- 4H-silicon carbide, W substitutional on C, 4H polytype, hexagonal (h) C site, charge +2, W relaxed off the site, like an interstitial beside a vacancy: r²SCAN + T-matrix (remark: not checked against measurements; the defect's scattering is probably a little low; a charged defect's resonance can depend on the cell's size) lowest resonant phonon-scattering frequency, sharp or broad, from the scattering phase shifts 2.5 THz